Computed values

Formula & Symmetry & System & Theory & Remark & Result \\
\hline
Hf5VNb2Co4 & I4/mmm, No. 139 & - & DFT (r2SCAN) & doubtful & V/N 16.7 A^3/atom \\
LaRh2NiGa4 & R-3m & - & PET-OMat-S (machine-learned potential) & - & incompressibility 106 GPa \\
Hg2Zn2SeTe3 & P3m1, No. 156 & (11-20) slab, thickness t = 4.4 Å & HSEsol & - & calculated energy band gap 2.67 eV \\
Ti4ZnN3 & P6_3/mmc, No. 194 & - & DFT-PBEsol & - & incompressibility 201 GPa \\
SrLaIr2Ga2 & P-3m1, No. 164 & - & DFT-PBEsol & - & V/N 22.2 A^3/atom \\
Ba3Mg2 & P4/mmm & - & MS-PBEl & doubtful: it includes the strain energy of another functional's geometry & ΔEf -0.03 eV/atom \\
Cs3RbSr4Sb4 & I4mm, No. 107 & - & hybrid DFT (HSE06) & - & polycrystalline transverse sound velocity 1.370 km s⁻¹; Debye characteristic temperature from elastic data 125.5 K \\
In8P5Sb3 & P1, No. 1 & substitutional Se impurity at the Sb site (site 1 of 3), on 1 of 6 sublattice sites & DFT (r2SCAN) & - & a-axis length 4.347 Å; cell parameter along the b axis 7.558 Å; unit-cell parameter c 14.36 Å; average nearest-neighbor distance at the 4-coordinate dopant site 2.762 Å; change in average atomic volume -0.197 % \\
In4GaAs4Sb & I-4m2, No. 119 & (100) slab, thickness t = 4.3 Å & DFT (r2SCAN) & - & specific surface energy 0.44 J m⁻² \\
CsBr2 & I4/mmm, No. 139 & (110) slab, thickness t = 13.8 Å & HLE17 & - & ionisation energy 7.05 eV \\
TiAl & R-3m, No. 166 & - & DFT-PBEsol & - & V/N 16.5 A^3/atom \\
SrPdIn & Pnma, No. 62 & - & PET-OMat-S (machine-learned potential) & - & V/N 25.6 A^3/atom \\
Cs2AgCuBr3Cl3 & Fmm2, No. 42 & - & SG4 & - & ΔEf -1.03 eV/atom \\
Ti2Pt2NiCuAl2 & P-4m2 & Ag substituting for Ni, 1 in 4 & r²SCAN+rVV10 & - & energy of substitution 0.96 eV \\
PtNiCu2 & I-4m2 & - & EAM (force field) & - & incompressibility 177 GPa \\
K2NiF6 & Fm-3m, No. 225 & neutral F vacancy defect, 36-atom host supercell & hybrid DFT (HSE06) & - & calculated largest energy gap near the Fermi level 3.472 eV; calculated HOMO-LUMO energy gap ΔEHL 3.472 eV; net μ_spin per cell 1 μB; largest single-site spin moment (m_max) 0.831 μB \\
Hf3IrAl3Si2 & P-62m, No. 189 & - & DFT-PBEsol & without LO-TO splitting & top zone-centre optical mode 411 cm^-1 \\
Sr2MnPt3Si4 & P-4m2, No. 115 & substitutional Ga impurity at the Si site (site 3 of 3), 25% Ga-doped & DFT-PBEsol & - & density of states within about 0.4 eV of the Fermi energy 0.545 states/eV per atom; DOS spin polarization near EF -9.93 %; net μ_spin per cell 2.527 μB; largest single-site spin moment (m_max) 2.853 μB \\
Co2Pt3Cu7 & Cmmm, No. 65 & - & DFT (r2SCAN) & - & ΔEf -0.07 eV/atom \\
ScNiCu & Cmcm & (100) surface, 3.9 Å film & hybrid DFT (HSE06) & doubtful: it includes the strain energy of another functional's geometry & specific surface energy 1.58 J m⁻² \\
MgZnO2 & P3m1, No. 156 & substitutional Al impurity at the Zn site (site 1 of 3), 16.7% Al-doped & DFT (LDA) & - & calculated HOMO-LUMO energy gap ΔEHL 0.000 eV \\
Ti3Fe5RuSiGe2 & Cm, No. 8 & - & DFT-PBEsol & - & polycrystalline transverse sound velocity 4.130 km s⁻¹; Debye characteristic temperature from elastic data 599.5 K \\
YScAu2Ge2 & P3m1, No. 156 & (11-20) slab, thickness t = 4.4 Å & rMS-RPBEl & - & density of states within about 0.2 eV of the Fermi energy 0.325 states/eV per atom \\
MgCoNi2C & P4/mmm, No. 123 & neutral C vacancy defect, pure-element reservoirs, 30-atom supercell & DFT (r2SCAN) & - & formation enthalpy 0.07 eV \\
Ga3AlP3As & Pmm2, No. 25 & - & DFT (r2SCAN) & - & a-axis length 3.896 Å; cell parameter along the b axis 3.898 Å; unit-cell parameter c 11.02 Å \\
V3W & Fm-3m & - & DFT (r2SCAN) & - & a-axis length 6.058 Å \\
Ti2ZnAl3 & P6_3/mmc, No. 194 & (10-10) slab, thickness t = 8.9 Å & PBEsol+DMFT & - & max. long-lived d moment (PM state) 0.480 μB; maximum equal-time d-shell moment 1.734 μB; QP mass enhancement 1.326 \\
PtPdNi2 & - & (11-20) slab, ~8 Å thick, outermost Pd replaced by Fe & DFT (r2SCAN) & - & density of states within about 0.2 eV of the Fermi energy 0.811 states/eV per atom; DOS spin polarization near EF -64.25 %; largest single-site spin moment (m_max) 3.451 μB \\
IrRhZnSi & F-43m & (110) surface, 10.4 Å film & r²SCAN+D3(BJ)+SOC & - & work function 5.06 eV \\
Pd2Te & I4/mmm, No. 139 & - & r²SCAN+rVV10 & - & ΔEf -0.26 eV/atom \\
SrCa2Zn2 & Cmmm, No. 65 & (100) slab, thickness t = 4.4 Å & DFT (r2SCAN) & - & density of states within about 0.2 eV of the Fermi energy 0.847 states/eV per atom \\
Sc5InSb2Te4 & P1, No. 1 & - & DFT-PBEsol & - & ΔEf -0.96 eV/atom \\